Q: What does HSE06 give for the (01-12) facet of BiAlF6 in No. 148 (terminated by F over 2 F, from the bulk band edges)?
A: The valence band maximum below the vacuum level is 9.59 eV.